Simulation summary

1. clean TiN(100), trihydrido(trimethylamine)aluminium adsorbed on a full inhibitor layer of butanethiol (bound by BuSH → C4H9S* + ½ H2; 5.6 per nm²), cell footprint 1.78 nm²: r²SCAN+rVV10 (remark: the reference layer relaxed to a lower form) shortest distance from the molecule's Al to an inhibitor's H 3.03 Å, total Bader charge of the adsorbed molecule 0.02 e
2. clean (110) surface of tungsten, trimethylaluminium adsorbed on a full inhibitor layer of butanethiol (bound by BuSH → C4H9S* + ½ H2; 6.1 per nm²), cell footprint 1.48 nm²: r²SCAN+rVV10 shortest distance from the molecule's Al to an inhibitor's H 3.19 Å, height of the precursor Al atom above the topmost heavy atom of the undisturbed layer 3.0 Å, total Bader charge of the adsorbed molecule 0.00 e
3. clean (111) surface of copper, triisobutylaluminium adsorbed on a full inhibitor layer of aniline (bound by aniline → C6H6N* + ½ H2; 5.4 per nm²), less one molecule per cell,, cell footprint 1.48 nm²: r²SCAN+rVV10 shortest distance from the molecule's Al to an inhibitor's H 2.66 Å, height of the precursor Al atom above the topmost heavy atom of the undisturbed layer 3.3 Å, total Bader charge of the adsorbed molecule -0.01 e